Calculated properties

Compound	Space group	System	Method	Remark	Result
trigonal Na2SrSe2	P-3m1, no. 164	+2% biaxial strain in the (11-20) plane, other dimensions held	GLLB-SC	doubtful	harmonic average of the effective mass of holes over crystal directions 0.933 m₀
Be3ZnS3Te	Pm	-	DFT (PBEsol)	-	harmonic average of the effective mass of holes over crystal directions 0.329 m₀; optical transition energy (median) 6.053 eV
monoclinic Sc2Bi2Sb2Se9	Cm, no. 8	-	r2SCAN+D3(BJ)	-	harmonic average of the effective mass of holes over crystal directions 0.361 m₀
rock-salt SrO	-	+1% biaxial strain in the (110) plane	DFT (PBEsol)	-	harmonic average of the effective mass of holes over crystal directions 0.824 m₀; strain-induced change in total energy 1.968 meV/atom; mean in-plane stress (negative in compression) 1.859 GPa
octafluoronaphthalene (C10F8)	-	at 1 GPa	rVV10	doubtful	harmonic average of the effective mass of holes over crystal directions 6.125 m₀
C3H7NO2Te	P212121	-	HSE12s	doubtful	harmonic average of the effective mass of holes over crystal directions 5.890 m₀
LaScAl2O6	P4/mmm	at 3 GPa	r2SCAN+rVV10	-	harmonic average of the effective mass of holes over crystal directions 0.850 m₀
orthorhombic Pb3O4	Pbam, no. 55	-0.5% biaxial strain in the (001) plane	optB88-vdW	-	harmonic average of the effective mass of holes over crystal directions 0.722 m₀
tetragonal MgTl2HfTe4	P4/nbm, no. 125	-	r2SCAN meta-GGA	-	harmonic average of the effective mass of holes over crystal directions 0.707 m₀; energy relative to the I-42m ordering 4.166 meV/atom
trigonal Bi2SiN2O2	P-3m1, no. 164	-	r2SCAN meta-GGA	-	harmonic average of the effective mass of holes over crystal directions 1.189 m₀; optical transition energy (median) 4.982 eV
trigonal Ga3B3As4P2	P3m1, no. 156	-	DFT-LDA	doubtful: the gap is so narrow that the bands may be inverted	harmonic average of the effective mass of holes over crystal directions 0.235 m₀
trigonal LaHfBiO6	P312, no. 149	-	DFT-LDA	doubtful	harmonic average of the effective mass of holes over crystal directions 3.630 m₀
orthorhombic CO2	Pbcn, no. 60	at 6 GPa	DFT-LDA	doubtful	harmonic average of the effective mass of holes over crystal directions 2.027 m₀
triclinic Mg2Zn3S2O3	P1, no. 1	-	r2SCAN meta-GGA	-	harmonic average of the effective mass of holes over crystal directions 0.801 m₀
monoclinic LiBiO2	P21/m, no. 11	-	HSE06+D3(BJ)	doubtful	harmonic average of the effective mass of holes over crystal directions 6.759 m₀
orthorhombic CaN6	Fddd, no. 70	-	DFT-LDA	doubtful	harmonic average of the effective mass of holes over crystal directions 4.499 m₀